Calculated properties

[PBE0-D3(BJ)] gas-phase reaction NHI2 → NHI + I (remark: not checked against measurements): bond dissociation enthalpy at 298 K = 127.7 kJ/mol, entropy of reaction at 298 K and 1 bar = 128 J/(mol K)
[CCSD(T)//PBE0-D3(BJ)] gas-phase reaction SnMe(OH)3 → Sn(OH)3 + Me: bond dissociation enthalpy at 298 K = 294.0 kJ/mol